First-principles data

1. hydroxylated (101) face of α-cristobalite SiO2 with 4.9 OH nm⁻² present as single silanols, band of the umbrella of CH3 bonded to N (4 modes per cell) at the reacting site after the step O-Mo(NMe2)3* → O-MoH(NMe2)2* + MeN=CH2 (earlier: Mo(NMe2)4 binds at O-H and loses NMe2 as HNMe2), simulation cell of 1.6 nm²: r2SCAN+rVV10 (remark: not checked against measurements; the product may have lower forms) infrared intensity (per cell, field normal to the surface) 2.3 km/mol